indium gallium oxide (amorphous, 1 In per 5 Ga), O atom (bonded to 1 In and 2 Ga; 3.92 Å from the defect) at an O vacancy holding one H (charge -1; as H on metal; the missing O was bonded to 1 In and 2 Ga; nearest metals In at 1.8 Å, Ga at 2.0 Å, Ga at 2.2 Å, Ga at 3.3 Å and Ga at 3.5 Å) by HSE06 on r2SCAN geometries (remark: such values missed their lab check; a learned potential made the glass; metals trap two of the electrons, and in HSE06 such forms are almost never as stable as charge +1) → NQCC C_Q for ¹⁷O 5.20 MHz